Computed values

RPBE run on a regular Al-O bond near the interface of Al2O3 on GaN(0001), 1.1 Å into the amorphous Al2O3 from interface 2, the N face, (000-1), of GaN against Al2O3, total charge 0, reaction: among the atoms of Al-O + HF, a step that breaks Al-O and O-H and forms Al-O and O-H (remark: one path at one site in one model; not checked against measurements) finished: energy of the initial state relative to the neutral site alone and HF in the gas = 1.03 eV, energy of the final state relative to the neutral site alone and HF in the gas = 1.40 eV
r2SCAN run on polar orthorhombic (Pca21) HfO2 with Y on 6.25% of the cation sites and Ta on 6.25% of the cation sites, (001) film at -2% biaxial strain, one quasi-random Hf28Y2Ta2O64 cell, lowest unconstrained path found for polarization reversal in 32 formula units (remark: not checked against measurements; the path passes a structure below both polar states) finished: switching barrier = 33.4 meV per formula unit
r2SCAN run on amorphous In-Ga oxide (In:Ga = 2:1), O atom (bonded to 2 In and 1 Ga; 2.99 Å from the defect) at interstitial H (charge -1; as a hydroxyl; nearest metals In at 2.8 Å, In at 2.8 Å, In at 3.0 Å, In at 3.0 Å and In at 3.2 Å) (remark: such values missed their lab check; a learned potential made the glass; metals trap two of the electrons, and in HSE06 such forms are almost never as stable as charge +1; includes a lasting rearrangement of the glass) finished: quadrupole coupling C_Q of ¹⁷O = 6.08 MHz, field-gradient asymmetry η = 0.20
r2SCAN run on amorphous In-Ga-Zn oxide (In:Ga:Zn = 1:3:6), Zn atom (bonded to 4 O; 3.43 Å from the defect) at interstitial H (charge +1; as a hydroxyl; nearest metals Ga at 2.4 Å, Ga at 2.5 Å, Zn at 2.6 Å, Zn at 2.7 Å and Ga at 2.9 Å) (remark: not checked against measurements; a learned potential made the glass; without the cell's charged background, about 0.2 eV higher per unit of positive charge; with the core hole its sign may differ) finished: initial-state Zn 1s binding-energy shift (relative to its element's mean in the defect-free film) = 0.37 eV, initial-state Zn 1s binding-energy shift (relative to the same atom without the defect) = 0.24 eV